Computed values

Q: What does ωB97M-V with measured sublimation enthalpies give for the reaction CoCp(CO)2(g) + 4 O3(g) → Co(s) + 7 CO2(g) + 5/2 H2(g) (remark: this method missed its lab check)?
A: The reaction enthalpy at 298 K is -34.69 eV.

Task: estimate the ωB97M-V with measured sublimation enthalpies and rev-vdW-DF2's formation energy of the solid result for the reaction Ti(N(CH3)2)4(g) + 2 SiH2Cl2(g) → TiSi2(s) + 2 HN(CH3)2(g) + 2 CH3NCH2(g) + 4 HCl(g) (remark: this method missed its lab check).
Answer: reaction enthalpy at 298 K 4.39 eV

Q: What does CCSD(T) with measured sublimation enthalpies and rev-vdW-DF2's formation energy of the solid give for the reaction 6 AlH3(N(CH3)3)(g) + 1/2 [ScCl3]2(g) → Al3Sc(s) + 3 AlCl(g) + 6 N(CH3)3(g) + 9 H2(g)?
A: The reaction enthalpy at 298 K is 5.51 eV.

Q: What does ωB97M(2) with measured sublimation enthalpies give for the reaction 2 WOCl4(g) + B2H6(g) → W(s) + WO2Cl2(g) + 2 BCl3(g) + 3 H2(g) (remark: the same calculation in ωB97M-V missed its lab check)?
A: The reaction enthalpy at 298 K is -1.64 eV.

Q: What does ωB97M(2) with measured sublimation enthalpies and rev-vdW-DF2's formation energy of the solid give for the reaction Al(CH3CH(CH2)CH3)3(g) + Ru(EtCp)2(g) → RuAl(s) + 7/4 EtCpH(g) + 3 CH3C(CH2)CH3(g) + 7/8 C2H4(g) (EtCpH: 1-ethylcyclopentadiene) (remark: the same calculation in ωB97M-V missed its lab check)?
A: The reaction enthalpy at 298 K is 2.06 eV.

Q: What does CCSD(T) with measured sublimation enthalpies and rev-vdW-DF2's formation energy of the solid give for the reaction TiCpCl3(g) + 5 Al(C2H5)3(g) → Al3Ti(s) + AlCp(g) + AlCl3(g) + 15 C2H4(g) + 15/2 H2(g)?
A: The reaction enthalpy at 298 K is 11.97 eV.

Q: What does CCSD(T) with measured sublimation enthalpies and rev-vdW-DF2's formation energy of the solid give for the reaction Ti(N(CH3)2)3Cp(g) + [AlI3]2(g) + 3 H2(g) → TiAl(s) + AlCp(g) + 3/2 HN(CH3)2(g) + 3/2 CH3NCH2(g) + 6 HI(g)?
A: The reaction enthalpy at 298 K is 10.69 eV.

Q: What does CCSD(T) with measured sublimation enthalpies give for the reaction 3 MoO2Br2(g) + 8 HCOOH(g) → Mo(s) + 2 MoOBr3(g) + 8 CO2(g) + 4 H2(g) + 4 H2O(g)?
A: The reaction enthalpy at 298 K is -1.86 eV.

Q: What does ωB97M(2) with measured sublimation enthalpies give for the reaction Ru(EtCp)(dmpd)(g) + 9 CH3OH(g) → Ru(s) + 9 CO(g) + 14 CH4(g) (dmpd: 2,4-dimethylpentadienyl) (remark: the same calculation in ωB97M-V missed its lab check)?
A: The reaction enthalpy at 298 K is -3.50 eV.

Q: What does CCSD(T) with measured sublimation enthalpies and rev-vdW-DF2's formation energy of the solid give for the reaction Cu(P(CH3)3)(acac)(g) + [AlI3]2(g) + 2 H2(g) → CuAl(s) + Al(acac)I2(g) + P(CH3)3(g) + 4 HI(g) (acac: acetylacetonate)?
A: The reaction enthalpy at 298 K is 2.14 eV.

Task: estimate the ωB97M(2) with measured sublimation enthalpies and rev-vdW-DF2's formation energy of the solid result for the reaction 2 NiCp2(g) + 3 Al(CH3)3(g) + 13/2 H2(g) → Ni2Al3(s) + 4 CpH(g) + 9 CH4(g) (remark: the same calculation in ωB97M-V missed its lab check).
Answer: reaction enthalpy at 298 K -7.94 eV

Q: What does ωB97M-V with measured sublimation enthalpies give for the reaction Pt(CH3)2(CO)2(g) + 1/3 H2(g) → Pt(s) + 1/3 C2H4(g) + 2 CO(g) + 4/3 CH4(g) (remark: this method missed its lab check)?
A: The reaction enthalpy at 298 K is -1.10 eV.

Q: What does ωB97M(2) with measured sublimation enthalpies and rev-vdW-DF2's formation energy of the solid give for the reaction Mo(CO)₆(gas) + 6 SiH₂I₂(gas) ⟶ MoSi₂(solid) + 4 SiHI₃(gas) + 6 CO(gas) + 4 H₂(gas) (remark: the same calculation in ωB97M-V missed its lab check)?
A: The reaction enthalpy at 298 K is 1.24 eV.

Q: What does ωB97M(2) with measured sublimation enthalpies and rev-vdW-DF2's formation energy of the solid give for the reaction Ni(EtCp)2(g) + 2 SiH2I2(g) → NiSi2(s) + 2 cyclo[C(CHCH3)CHCHCHCH](g) + 3 H2(g) + 2 I2(g) (remark: the same calculation in ωB97M-V missed its lab check)?
A: The reaction enthalpy at 298 K is 4.06 eV.

Task: estimate the ωB97M-V with measured sublimation enthalpies and rev-vdW-DF2's formation energy of the solid result for 5 TiCl₄ (g) + 13 SiH₃N(CH₃)₂ (g) → Ti₅Si₃ (s) + 13 CH₃NCH₂ (g) + 10 SiCl₂ (g) + 26 H₂ (g) (remark: this method missed its lab check).
Answer: reaction enthalpy at 298 K 28.66 eV

Task: estimate the ωB97M-V with measured sublimation enthalpies result for the reaction 1/2 [Cu(iPr-amd)]2(g) + [Al(CH3)2Cl]2(g) → Cu(s) + Al(iPr-amd)Cl2(g) + Al(CH3)3(g) + CH3(g) (iPr-amd: N,N'-diisopropylacetamidinate) (remark: this method missed its lab check).
Answer: reaction enthalpy at 298 K 1.03 eV

Q: What does ωB97M-V with measured sublimation enthalpies and rev-vdW-DF2's formation energy of the solid give for the reaction 3 MoH2Cp2(g) + SiCl4(g) + 14 H2(g) → Mo3Si(s) + 15 C2H4(g) + 4 HCl(g) (remark: this method missed its lab check)?
A: The reaction enthalpy at 298 K is 0.28 eV.

Task: estimate the ωB97M(2) with measured sublimation enthalpies and rev-vdW-DF2's formation energy of the solid result for the reaction Sc(acac)3(g) + SiHCl3(g) → ScSi(s) + 9/2 C2H2(g) + 6 CO(g) + 5 H2(g) + 3 HCl(g) (acac: acetylacetonate) (remark: the same calculation in ωB97M-V missed its lab check).
Answer: reaction enthalpy at 298 K 23.04 eV

Task: estimate the ωB97M(2) with measured sublimation enthalpies result for the reaction Ir(MeCp)(chd)(g) + 6 NH3(g) → Ir(s) + C6H6(g) + 6 HCN(g) + 21/2 H2(g) (chd: 1,3-cyclohexadiene) (remark: the same calculation in ωB97M-V missed its lab check).
Answer: reaction enthalpy at 298 K 10.74 eV

Q: What does CCSD(T) with measured sublimation enthalpies give for the reaction Ni(CH2CHCH2)2(g) + H2(g) → Ni(s) + 2 CH3CHCH2(g)?
A: The reaction enthalpy at 298 K is -1.40 eV.

Q: What does ωB97M(2) with measured sublimation enthalpies give for the reaction Rh(MeCp)(chd)(g) + 33/4 O2(g) → Rh(s) + C6H6(g) + 6 CO2(g) + 9/2 H2O(g) (chd: 1,3-cyclohexadiene) (remark: the same calculation in ωB97M-V missed its lab check)?
A: The reaction enthalpy at 298 K is -36.05 eV.

Q: What does ωB97M-V with measured sublimation enthalpies and rev-vdW-DF2's formation energy of the solid give for the gas–solid reaction 5 Ti[N(CH₃)₂]4(g) + 4 SiCl₄(g) ⟶ Ti₅Si₄(s) + 20 CH₃NCH₂(g) + 2 H₂(g) + 16 HCl(g) (remark: this method missed its lab check)?
A: The reaction enthalpy at 298 K is 31.70 eV.

Task: estimate the ωB97M-V with measured sublimation enthalpies and rev-vdW-DF2's formation energy of the solid result for the reaction Co(tmeda)Cl2(g) + 5/2 Al(CH3)2Cl(g) → CoAl(s) + 3/2 AlCl3(g) + 9/2 C2H2(g) + 2 HCN(g) + 10 H2(g) (tmeda: tetramethylethylenediamine) (remark: this method missed its lab check).
Answer: reaction enthalpy at 298 K 14.20 eV

Task: estimate the ωB97M(2) with measured sublimation enthalpies and rev-vdW-DF2's formation energy of the solid result for the reaction TaH3Cp2(g) + Si2Cl6(g) + 19/6 H2(g) → TaSi2(s) + 10/3 CH3CCH(g) + 6 HCl(g) (remark: the same calculation in ωB97M-V missed its lab check).
Answer: reaction enthalpy at 298 K 8.18 eV

Q: What does ωB97M-V with measured sublimation enthalpies and rev-vdW-DF2's formation energy of the solid give for the reaction 5 MoCl5(g) + 3/2 Si2Cl6(g) + 17 H2(g) → Mo5Si3(s) + 34 HCl(g) (remark: this method missed its lab check)?
A: The reaction enthalpy at 298 K is -2.13 eV.

Q: What does ωB97M-V with measured sublimation enthalpies and rev-vdW-DF2's formation energy of the solid give for the reaction Co(iPr-dad)2(g) + 2 SiH3Cl(g) → CoSi2(s) + 2 iPr-dad(g) + 2 H2(g) + 2 HCl(g) (iPr-dad: 1,4-diisopropyl-1,4-diazabutadiene) (remark: this method missed its lab check)?
A: The reaction enthalpy at 298 K is 0.22 eV.